First-principles data

When O_i in c-boron nitride (net charge: +1, unpaired electrons: 1) is calculated with PBEsol (partly with r2SCAN force constants) + T-matrix (remark: not checked against measurements; the defect's scattering is probably a little low; a charged defect's resonance can depend on the cell's size; leaves out scattering by the defect's spin or reorientation; from a small supercell, whose images affect the defect strongly), the lowest phonon scattering resonance frequency (sharp or broad) from phase-shift analysis is 9.5 THz.